| compound | space group | case | method | remark | result |
|---|---|---|---|---|---|
| missing oxygen atom in an amorphous InGaZnO4 network quenched at 3 K/ps | - | site-averaged, Fermi level at the conduction band minimum (n-type limit), ½O2 reference | HISS | a learned potential made the glass; not checked against measurements | formation energy at charge +2 4.33 eV |
| a-Al2O3 with an OH site density of 7.2 sites/nm² | - | Mo(CO)6 adsorbed on a full inhibitor layer of hexanethiol (bound by HexSH + OH* → C6H13S* + H2O; 4.5 per nm²), less one molecule per cell,, 1.11 nm² periodic slab model | HSE06-D3(BJ)//r²SCAN+rVV10 | not checked against measurements; one patch of a glass that a learned potential made; the slab has a lower form | E_ads of the molecule (negative = bound) -0.58 eV |
| H/O/TiN(111) with a full O layer on the next-layer N sites and an H:O ratio of 1:3, H sitting on O | - | MoO2Br2 adsorbed, 0.93 nm² periodic slab model | RPBE//r²SCAN+rVV10 | not checked against measurements; crowded by its periodic images; the adsorbed molecule is an ion | E_ads of the molecule (negative = bound) -0.11 eV |
| β-Si3N4(0001) with 6.0 NH2 and 6.0 NH per nm² | - | C atom (in C2H7AlN; bonded to 2 H, C and Al) of the adsorbed product of the step N-AlEt2* + NH3 → N-AlEt(NH2)* + C2H6 (earlier: AlEt3 monomer binds at N-H and loses Et as C2H6), coverage 0.67 per nm² | HSE06 ΔSCF on r²SCAN+rVV10 geometries | its lab check passed, but had no case like this; the product may have lower forms | C 1s core ionization energy (relative to the vacuum level of the surface with no adsorbate, calibrated using one experimental peak) 287.46 eV |
| gaseous Sn(OiPr)2 | - | - | ωB97M-V//PBE0-D3(BJ) | - | ground-state spin multiplicity (2S+1) 1 |
| cubic copper | Fm-3m, No. 225 | B interstitial (B_{i}), B in its ground-state site, adjacent to 6 Cu, reference state: alpha-rhombohedral boron | r²SCAN+rVV10 on rescaled r²SCAN geometries | the same calculation in r2SCAN missed its lab check on heats of solution | solution energy without ZPE correction 1.76 eV |
| 4H-SiC | P63mc | interstitial Fe, net spin 2 μB at charge 0 and 1 μB at charge -1 | DD-r²SCAN | such values missed their lab check | 0 K emission peak width (FWHM) for capture of a VBM hole by the -1 charge state 0.35 eV |
| pristine Mo(110) | - | reaction Ru(EtCp)(NC4H4) → C11H12NRu* + H* (by C-H scission; Ru(EtCp)(NC4H4) = (ethylcyclopentadienyl)(pyrrolyl)ruthenium), 1.12 nm² periodic slab, gas held at 10 Pa | transition-state theory on rev-vdW-DF2//r²SCAN+rVV10 | this method missed its lab check on sticking probabilities; with estimated vibrations | log10 k_r (reverse reaction, k_r in s⁻¹) at 250 °C 1.4; log10 of the reactive sticking coefficient at 250 °C 0.0 |
| polar orthorhombic Hf0.5Zr0.5O2 (space group 29) with cation-site Ni at 6.25% and compensating O vacancies on 3.12% of the O sublattice | - | stress-free, single Hf15Zr15Ni2O62 special quasirandom structure, collective polarization reversal through the nonpolar tetragonal intermediate | r2SCAN meta-GGA | not checked against measurements; the tetragonal structure is distorted | ΔE between final and initial polarization states, E_final − E_initial, with dopants kept on their original sites 9.5 meV per formula unit; spontaneous polarisation along c, taken as half the switched charge 43.7 μC/cm² |
| Si-terminated NbSi2(10-12) with one Nb atom 3.3 Å below the surface replaced by Hf | - | - | rev-vdW-DF2 | - | height of the hafnium atom over the uppermost atoms of the pristine surface -3.24 Å; distance of Hf from the ideal lattice position 0.05 Å; d_min(Hf–Si) 2.66 Å; d_min(Hf–Nb) 3.20 Å; q_Bader(Hf) 1.21 e; greatest distance moved by a host atom 0.10 Å |
| amorphous Ga-Zn oxide (Ga:Zn = 1:2) | - | O atom (of a hydroxyl; neighbours Ga at 1.85 Å (which has 4 O), Zn at 1.97 Å (4 O); H at 1.010 Å; 1.01 Å from the defect) at interstitial H (charge -1; as a hydroxyl; nearest metals Zn at 2.4 Å, Ga at 2.4 Å, Zn at 2.4 Å, Zn at 2.7 Å and Zn at 2.7 Å) | HSE06 ΔSCF on r²SCAN geometries | a learned potential made the glass; metals trap two of the electrons, and in HSE06 such forms are almost never as stable as charge +1; without the cell's charged background, about 0.2 eV higher per unit of positive charge | O 1s core-level binding energy shift relative to the O average in the defect-free film 0.74 eV |
| cubic aluminum nitride | F-43m, No. 216 | As_N at the (111) intrinsic stacking fault, charge state 0 | r²SCAN (VASP) | not checked against measurements | ΔE_seg (site adjacent to the fault plane, nearest position, negative = segregation favored) 0.265 eV; E_seg at the most stable site near the fault, negative for binding -0.057 eV; change in the fault energy per 1% of sites (of the N sites, estimated for a dilute random solution) 2.3 mJ/m² |